Simulation summary

At the r²SCAN+rVV10 level, the (010) surface of La2SnO2S3 (Pnma) shows a surface energy σ of 1.01 J/m2.
According to DFT (r2SCAN), the (100) surface of Na6LiAl3Ge2O12 (Pc) has a surface energy σ of 0.92 J/m2.
At the DFT (r2SCAN) level, the (010) surface of CsZr4In2Ga2 (Cmmm) shows a surface energy σ of 0.23 J/m2.
According to r²SCAN+rVV10, the (1-10) surface of Te7O6F30 (P-1) has a surface energy σ of 0.15 J/m2.
At the DFT (r2SCAN) level, the (210) surface of KBaAlMoO6 (F-43m) shows a surface energy σ of 1.01 J/m2.
At the DFT (r2SCAN) level, the (110) surface of KNaTlGaF6 (P42/mmc) shows a surface energy σ of 0.46 J/m2.
At the DFT (r2SCAN) level, the (001) surface of Ba2ZnS3 (Pnma) shows a surface energy σ of 0.50 J/m2.
According to DFT (r2SCAN), the (010) surface of NiRuSi2 (P21) (no spin) has a surface energy σ of 1.82 J/m2.
At the DFT (r2SCAN) level, the (010) surface of Ba5Ge4S3 (P21/m) shows a surface energy σ of 0.38 J/m2.
At the r²SCAN+rVV10 level, the (301) surface of KBa12Ir4 (Im-3) shows a surface energy σ of 0.41 J/m2.
According to DFT (r2SCAN), the (201) surface of ordered RbCuTe0.5S0.5 (P21/m) has a surface energy σ of 0.18 J/m2.
At the DFT (r2SCAN) level, the (100) surface of γ-Mg2SiO4 shows a surface energy σ of 1.61 J/m2.
At the r²SCAN+rVV10 level, the (110) surface of CuHg2AlSe4 (I-4) (remark: perhaps lowered by a distortion) shows a surface energy σ of 0.58 J/m2.
At the DFT (r2SCAN) level, the (10-14) surface of Fe2Co3Ga (P-3m1) shows a surface energy σ of 2.41 J/m2.
According to DFT (r2SCAN), the (0001) surface of NaPt3AgB (P6/mmm) has a surface energy σ of 1.16 J/m2.
According to DFT (r2SCAN), the (101) surface of AgBiCu15Ga8Al7Te32 (P-4) has a surface energy σ of 0.36 J/m2.
At the DFT (r2SCAN) level, the (001) surface of ScHf3C4 (P21/m) shows a surface energy σ of 1.66 J/m2.
According to r²SCAN+rVV10, the (100) surface of K2PbSnBr2Cl4 (P1) has a surface energy σ of 0.23 J/m2.
At the DFT (r2SCAN) level, the (021) surface of Hf3Pt2CuInSn2 (Imm2) (remark: may be polar) shows a surface energy σ of 1.90 J/m2.
According to DFT (r2SCAN), the (230) surface of ordered Mg0.25Zn0.75O (Pmn21) has a surface energy σ of 1.23 J/m2.
At the DFT (r2SCAN) level, the (100) surface of ScZrIr2 (P4/mmm) shows a surface energy σ of 1.76 J/m2.
At the DFT (r2SCAN) level, the (11-21) surface of VRu3Ir2 (P-62m) shows a surface energy σ of 3.05 J/m2.
At the DFT (r2SCAN) level, the (2-1-13) surface of Sr3Sc2Te2O12 (R-3) (remark: may be polar) shows a surface energy σ of 1.50 J/m2.
According to r²SCAN+U+rVV10, the (110) surface of Y2Ni2O7 (Fd-3m) (no spin) has a surface energy σ of 2.23 J/m2.
At the r²SCAN+rVV10 level, the (100) surface of Hf3Zn3N (Fd-3m) shows a surface energy σ of 2.35 J/m2.
At the r²SCAN+rVV10 level, the (112) surface of AgCuZnSnTe4 (I-4) shows a surface energy σ of 0.47 J/m2.
At the DFT (r2SCAN) level, the (112) surface of ordered W0.8Mo0.2 (I4/mmm) shows a surface energy σ of 3.73 J/m2.
According to DFT (r2SCAN), the (111) surface of LiBaSrOsO6 (F-43m) has a surface energy σ of 0.67 J/m2.
At the DFT (r2SCAN) level, the (211) surface of B4As3P (I-42m) shows a surface energy σ of 1.72 J/m2.
At the DFT (r2SCAN) level, the (10-10) surface of CrAs (P63/mmc) shows a surface energy σ of 1.39 J/m2.
According to DFT (r2SCAN), the (110) surface of ThSiS4 (I-42d) has a surface energy σ of 0.45 J/m2.
According to DFT (r2SCAN), the (110) surface of ScPd2 (I4/mmm) has a surface energy σ of 1.24 J/m2.